formula  system  functional  remark  result
N dangling bond (backed by two Si) near the interface of nitrided SiO2 on Si0.75Ge0.25(110) strained to Si  0.2 Å into the Si0.75Ge0.25 from interface 2  TASK  one site in one model; the defect moves or rebonds away from this site; the same calculation in HSE06 failed its lab check on Si and SiC  Fermi level position above the Si$_{0.75}$Ge$_{0.25}$ VBM where the stable charge state changes between +1 and 0 0.18 eV
Si vacancy with added 3 H near the interface of HfO2/SiO2 on Si0.75Ge0.25(001) strained to Si  3.1 Å into the Si0.75Ge0.25 from interface 1, the upper (001) face of Si0.75Ge0.25 against SiO2  HISS  one site in one model; the same calculation in HSE06 missed its lab check  Fermi level position above the Si$_{0.75}$Ge$_{0.25}$ VBM where the stable charge state changes between +1 and 0 0.07 eV; Fermi level position above the Si$_{0.75}$Ge$_{0.25}$ VBM where the stable charge state changes between 0 and -1 0.98 eV